At the r2SCAN level, an O vacancy with added 2 H near the interface of amorphous HfO2 on amorphous SiO2 (1.5 Å into the amorphous SiO2 from interface 1) (remark: one site in one model; the passivant doesn't stay bonded at the defect; includes a wider rearrangement of the stack; an unsure charge correction; its depth differs with its charge; the same calculation in HSE06 missed its lab check) shows a +4/+2 CTL referenced to the VBM of amorphous HfO₂ of 1.67 eV.